## rhombohedral Be3 Ta1 in #166, after r2SCAN structural relaxation
r2SCAN with spin–orbit coupling + Boltzmann transport with a constant mean free path results
remark: the same calculation in r2SCAN missed its lab check; the mean Hall coefficient's sign depends on the scattering that is assumed
ordinary RH (B ∥ a, B → 0, 295 K): -1.04 ×10⁻¹⁰ m³/C
weak-field ordinary Hall constant at 295 K for a c-axis field (positive if hole-like): -2.21 ×10⁻¹⁰ m³/C
orientationally averaged weak-field ordinary Hall coefficient at 295 K: -1.43 ×10⁻¹⁰ m³/C

## orthorhombic platinum monosilicide (PtSi) in #62, Cl substitutional on Si (Cl_Si)
RPBE + defect scattering theory results
remark: not checked against measurements; the crystal distorts easily, so it may depend on the cell
orientationally averaged specific residual resistivity (dilute limit): 53.4 μΩ cm per at.%